Calculated properties

According to r²SCAN + spin-orbit coupling, PdSe2O5 (C2/c, #15) (remark: The undoped crystal's own electrons and holes change the coefficient by 10 μV/K or more up to 10¹⁸ per cm³ at 900 K, and the second set's often at heavier doping and lower temperature too. Those values hang on the gap, and on giving electrons and holes the same relaxation time. r2SCAN usually makes a gap too narrow. HSE06 gives these bands a gap of 2.84 eV) has a undoped Seebeck coefficient (best conducting, 600 K) of 249 μV/K, a undoped Seebeck coefficient (best conducting, 900 K) of 134 μV/K, a undoped Seebeck coefficient (second, 600 K) of -981 μV/K, a undoped Seebeck coefficient (second, 900 K) of -696 μV/K, a undoped Seebeck coefficient (third, 600 K) of -748 μV/K and a undoped Seebeck coefficient (third, 900 K) of -622 μV/K.